trigonal Al2Fe7 in P-3m1, neutral vacancy on the Fe sublattice (VFe) (next to 8 Fe), 36-atom cell
functional: PBEsol
remark: doubtful: the result may have an error that comes from the set-up or the analysis
mean radial displacement of the defect's first coordination shell (positive outward): -0.093 Å

orthorhombic Hf2N3Y in Immm, neutral vacancy on the N sublattice (VN) (site 1 of 2), 30-atom cell, from the pure elements
functional: BEEF-vdW
remark: doubtful: it includes the strain energy of another functional's geometry
defect formation energy: 3.4 eV

Chevrel-phase Mo3Te4
functional: HSE06
calculated widest DOS gap near the Fermi level EF: 1.024 eV
expt.: band gap 0 eV (hR15, a metal, no gap)

Ta7Mo in P-1, Hf substituting for Ta (next to 4 Mo and 4 Ta), 1 in 28
functional: PBEsol
electronic density of states near the Fermi level (within about 0.4 eV): 1.197 states/eV per atom